{"formula": "Si(111), with one H on each top Si atom", "case": "etch step (*Si)3SiH + CF2(g) → (*Si)2SiH-CF2-*Si (CF2 inserting into the Si-Si back bond), 1.15 nm² cell", "xc": "r2SCAN+rVV10", "ΔE_ZPE for the barrier measured from the adsorbed state [eV]": 0.05, "zero-point energy correction to the transition-state energy, relative to the separated reactants [eV]": 0.07, "ZPVE correction to the adsorption energy before reaction [eV]": 0.01, "zero-point energy correction to the reaction energy, from separated reactants to product [eV]": 0.11}